DFT (r2SCAN) run on Fe2P-type GePd₂, +3% (0001) biaxial strain, out-of-plane dimension fixed finished: lowest optical phonon at the zone centre (negative if imaginary) = 34.63 cm⁻¹